First-principles data

AuAg(10-10) surface (#166), slab thickness = 5.9 Å | DFT-PBE | work function 4.8 eV
IrCuAl₂(110) surface (#67), slab thickness = 8.7 Å | DFT (r2SCAN) | work function 4.8 eV
LaBi, film, in (001) orientation,, thickness ~10 Å, Ga replacing the outermost La atoms | DFT-PBE | work function 4.6 eV
CdI2-type FeCl₂, two-dimensional (2D) nanosheet, 1-layer | rev-vdW-DF2 | work function 5.7 eV
ordered Ni₂Ge₀.₅Si₀.₅, film, in (010) orientation,, approximately 10 Å thick, indexed in the ordered unit cell, with Pt on the outermost Ge sites | DFT-PBEsol | work function 5.0 eV
E-phase TiNiSi(100) surface, slab thickness = 12.3 Å | DFT-PBE | work function 4.7 eV
PdTaNbS₆ (#8), two-dimensional (2D) nanosheet, 2-layer-thick film | DFT-PBE | work function 5.6 eV
Fe2CoPd (P4/mmm), (110) surface, 5.7 Å film | DFT-PBEsol | work function 4.9 eV
ReSTe(001) surface (#216), slab thickness = 10.0 Å | DFT-PBEsol | work function 4.7 eV
rock-salt YBi(001) surface, slab thickness = 15.6 Å | WC | work function 4.1 eV
NbC(11-20) surface (#194), slab thickness = 7.8 Å | DFT-PBE | work function 3.8 eV [experiment: NbC (Fm-3m): work function = 3.8 eV]
VS2, Hf substituting for V in a sheet, 1 in 12 | DFT (r2SCAN) (remark: doubtful) | work function 5.6 eV
PdNiB(100) surface (#31), slab thickness = 6.1 Å | DFT (LDA) | work function 5.2 eV
NbWS4 (Cm), sheet, 1 layer | DFT-PBE | work function 5.9 eV
ordered ScTa₀.₅Nb₀.₅N₂(11-20) surface (#187), slab thickness = 7.7 Å | DFT-PBE | work function 3.4 eV
TaWSi₄(010) surface (#65), slab thickness = 4.0 Å | PW91 | work function 4.5 eV